Calculated properties

| crystal | space group | case | method | remark | result |
|---|---|---|---|---|---|
| UFe3B2 | P6/mmm | +4.5% biaxial strain parallel to (0001), zero out-of-plane strain | SCAN+rVV10 | - | electronic density of states near the Fermi level (within about 0.2 eV) 0.754 states/eV per atom; strain energy per atom 80.90 meV per atom; direction-averaged in-plane stress σip (positive for tension) 25.60 GPa |
| ScIrRuB2 | I-4m2 | - | r2SCAN+rVV10 | - | electronic density of states near the Fermi level (within about 0.2 eV) 0.323 states/eV per atom |
| B2 PdAl | Pm-3m | -1% uniaxial strain along [111] | GGA-PBEsol | - | electronic density of states near the Fermi level (within about 0.2 eV) 0.316 states/eV per atom; average Fermi velocity 10.41 10⁵ m/s; strain energy per atom 1.176 meV per atom; uniaxial stress (tension positive) -2.490 GPa |
| L12 PdCu3 | Pm-3m | - | OFR2 | - | electronic density of states near the Fermi level (within about 0.2 eV) 0.385 states/eV per atom; average Fermi velocity 6.920 10⁵ m/s |
| Hf3SiO | Cmcm | +4.5% [100]/[010] shear strain | GGA-PBEsol | - | electronic density of states near the Fermi level (within about 0.2 eV) 0.312 states/eV per atom; strain energy per atom 12.84 meV per atom; shearing stress (τ) 5.914 GPa |
| Co2NiAg3 | P3m1 | - | r²SCAN | - | electronic density of states near the Fermi level (within about 0.2 eV) 0.739 states/eV per atom; spin polarization ratio near the Fermi energy -62.55 %; highest spin magnetic moment among all atomic sites 2.021 μ_B |
| HfMn2Zn3 | P4/mmm | using the HfTi2Zn3 cell parameters | HSEsol | - | electronic density of states near the Fermi level (within about 0.2 eV) 0.369 states/eV per atom; spin polarization ratio near the Fermi energy -4.58 %; highest spin magnetic moment among all atomic sites 4.261 μ_B |
| MoReS4 | P-6m2 | - | HLE17 | - | electronic density of states near the Fermi level (within about 0.2 eV) 0.425 states/eV per atom; spin polarization ratio near the Fermi energy 69.48 %; highest spin magnetic moment among all atomic sites 0.813 μ_B |
| Sc2Pt3Pd3 | Pmmm | - | GGA-PBEsol | - | electronic density of states near the Fermi level (within about 0.2 eV) 0.807 states/eV per atom |
| Ga2TeS | P4/mmm | - | GGA-PBEsol | - | electronic density of states near the Fermi level (within about 0.2 eV) 0.343 states/eV per atom; average Fermi velocity 9.018 10⁵ m/s |
| RbReF6 | R-3m | - | r²SCAN | doubtful: the average over energy may be far from the value at the Fermi level itself, and can even change the other way | electronic density of states near the Fermi level (within about 0.2 eV) 0.755 states/eV per atom |
| TiNbGaC | Pm | - | MVS | - | electronic density of states near the Fermi level (within about 0.2 eV) 0.408 states/eV per atom |
| Ta5Ru | Cmmm | - | r²SCAN | - | electronic density of states near the Fermi level (within about 0.2 eV) 0.779 states/eV per atom |
| LaIrSbO6 | P312 | -4.5% biaxial strain parallel to (0001), zero out-of-plane strain | LDA | - | electronic density of states near the Fermi level (within about 0.2 eV) 0.697 states/eV per atom; spin polarization ratio near the Fermi energy -47.60 %; highest spin magnetic moment among all atomic sites 0.477 μ_B |
| Ge3SnC4 | Pm | - | r²SCAN | - | electronic density of states near the Fermi level (within about 0.2 eV) 0.234 states/eV per atom |
| Ti3Co2NiSi3 | Cm | +1.5% biaxial strain in the (001) plane | GGA-PBEsol | - | electronic density of states near the Fermi level (within about 0.2 eV) 0.680 states/eV per atom; strain energy per atom 3.610 meV per atom; direction-averaged in-plane stress σip (positive for tension) 2.266 GPa |
| BaRu3Cu2 | P6/mmm | - | HSEsol | - | electronic density of states near the Fermi level (within about 0.2 eV) 0.645 states/eV per atom; isotropic shear modulus μ (Hill approximation) 36.72 GPa; Hill-averaged Young's modulus 102.0 GPa; c11 212.2 GPa; c12 185.2 GPa; c13 86.99 GPa |
| Nb2CoNiSi4 | Pm | - | HSE | - | electronic density of states near the Fermi level (within about 0.2 eV) 0.309 states/eV per atom |
| Nb5AlC2 | P-6m2 | - | HSE | - | electronic density of states near the Fermi level (within about 0.2 eV) 0.404 states/eV per atom |
| CaGe2 | P4_2/mnm | - | HSE | - | electronic density of states near the Fermi level (within about 0.2 eV) 0.209 states/eV per atom |
| FeCoSe3 | Cmc2_1 | - | r²SCAN | - | electronic density of states near the Fermi level (within about 0.2 eV) 0.363 states/eV per atom |
| La2Li2HfZrPt4 | C222 | - | r²SCAN | - | electronic density of states near the Fermi level (within about 0.2 eV) 0.645 states/eV per atom; isotropic shear modulus μ (Hill approximation) 17.26 GPa; Hill-averaged Young's modulus 48.97 GPa; VRH Poisson's ratio 0.419; polycrystalline longitudinal elastic wave velocity vl 3.414 km/s; transverse acoustic velocity vT in polycrystalline form 1.275 km/s |
| Ta2GaC MAX phase | - | (0001) plane strained biaxially by -1% | GAM | - | electronic density of states near the Fermi level (within about 0.2 eV) 0.335 states/eV per atom; strain energy per atom 3.736 meV per atom; direction-averaged in-plane stress σip (positive for tension) -4.091 GPa |
| InBi | P4/nmm | uniaxial strain ∥ [110]: +1% | GGA-PBEsol | doubtful: the k-mesh, or the interpolation on it, may be too coarse | electronic density of states near the Fermi level (within about 0.2 eV) 0.291 states/eV per atom; average Fermi velocity 6.573 10⁵ m/s |
| RbCuCoTe2 | I-4m2 | using the RbCuMnTe2 cell parameters | r²SCAN | - | electronic density of states near the Fermi level (within about 0.2 eV) 0.293 states/eV per atom; spin polarization ratio near the Fermi energy -18.88 %; highest spin magnetic moment among all atomic sites 2.315 μ_B |
| CaYFe2O5 | P4/mmm | - | GGA-PBEsol | - | electronic density of states near the Fermi level (within about 0.2 eV) 0.429 states/eV per atom; spin polarization ratio near the Fermi energy -41.67 %; isotropic shear modulus μ (Hill approximation) 64.02 GPa; Hill-averaged Young's modulus 165.0 GPa; c11 294.7 GPa; c12 152.4 GPa |
| 1T-NbS2 | P-3m1 | at 1 GPa | rev-vdW-DF2 | - | electronic density of states near the Fermi level (within about 0.2 eV) 0.580 states/eV per atom; average Fermi velocity 4.576 10⁵ m/s |
| Rh7Tl | Fm-3m | - | v2-sregTM | - | electronic density of states near the Fermi level (within about 0.2 eV) 1.123 states/eV per atom |
| Ti2IrSi2 | P4/mbm | - | WC | - | electronic density of states near the Fermi level (within about 0.2 eV) 0.529 states/eV per atom |
| Ta7Mo | P4/mmm | +2% biaxial strain in the (001) plane, other dimensions held | r²SCAN | - | electronic density of states near the Fermi level (within about 0.2 eV) 1.239 states/eV per atom; direction-averaged in-plane stress σip (positive for tension) 8.280 GPa |
| TiNb3CN3 | R3m | -1.5% biaxial strain in the (10-10) plane | MVS | - | electronic density of states near the Fermi level (within about 0.2 eV) 0.335 states/eV per atom |
| La4Ge2SSe | Cmmm | pressure: 1 GPa | AM05 | - | electronic density of states near the Fermi level (within about 0.2 eV) 0.300 states/eV per atom |